DFT results

HSE06 run on RbK2LaI6 (R3) finished: theoretical widest gap near the Fermi level = 4.774 eV, theoretical gap between filled and empty levels = 4.774 eV
PBEsol run on Mo2CoNi (I4/mmm) finished: volume = 12.6 Å³ per atom
r²SCAN run on Hf3TiP4 (11-20) (P3m1), film 7.2 angstroms in thickness finished: mean distance to the nearest neighbour = 2.463 Å, distance between the film's outermost nuclei = 5.952 Å, shortest distance between two atoms = 2.340 Å
TPSS run on Bi5Sb3S12 (Pm) (remark: doubtful: it includes the strain energy of another functional's geometry) finished: formation energy = -0.35 eV per atom
HSE06 run on Ag3Al, (11-20)-oriented film, ca. 9 Å thick, outermost silver exchanged for gold (remark: doubtful) finished: work function = 4.71 eV
WC run on IrSiTe (001) (P21/c), film 8.7 angstroms in thickness (remark: doubtful: it includes the strain energy of another functional's geometry) finished: surface energy = 1.26 J/m²
EAM (force field) run on Ni3Fe (R-3m), (11-20) surface, 7.4 Å film finished: surface energy = 1.97 J/m²
MGGAC run on SnS2 (Fd-3m) finished: theoretical widest gap near the Fermi level = 2.180 eV, theoretical gap between filled and empty levels = 2.180 eV [measured: SnS2 (hexagonal, P-3m1): band gap = 2.22 eV (300 K)]
r²SCAN run on LiBa2AgP2 (P-6m2) finished: volume = 25.9 Å³ per atom
EAM (force field) run on WMo (010) (Cmme), film 8.9 angstroms in thickness finished: surface energy = 2.36 J/m²
PBEsol run on Cu2CdGeS3Te (010) (Cm), film 4.0 angstroms in thickness finished: surface energy = 0.48 J/m²
PBEsol run on ScHfRuCo (P4mm), zirconium at the hafnium position, 1 out of 8 finished: density of states within about 0.4 eV of the Fermi level = 0.456 states/eV per atom, largest spin moment on one atom = 0.000 μB
r²SCAN run on Ti2WCu (P4/mmm), neutral missing titanium atom, 32 atoms per supercell finished: density of states within about 0.4 eV of the Fermi level = 0.955 states/eV per atom
PET-MAD-S 1.6 (machine-learned potential) run on GaAl2BP4 (Amm2), lead at the aluminum position, 1 out of 8 finished: substitution energy = 2.36 eV
HSE06 run on BaPdSi3 (100) (I4mm), film 6.6 angstroms in thickness finished: density of states within about 0.2 eV of the Fermi level = 0.481 states/eV per atom
PBEsol run on VCrPd6 (P4/mmm), silver at the palladium position (next to 4 Cr and 8 Pd), 1 out of 24 finished: lattice constant a = 3.855 Å, lattice constant c = 7.656 Å, mean distance from the doped site to its 12 nearest neighbours = 2.763 Å, change in volume per atom = 0.550 %